Simulation summary

Task: estimate the r2SCAN+rVV10 result for the reaction Si-H* + HfCl4 → Si-HfCl3* + HCl on Si(100)-(2×1), with one H on each dimer atom (1.18 nm² cell).
Answer: final-state (FS) bond length of the new Hf–Si bond 2.65 angstrom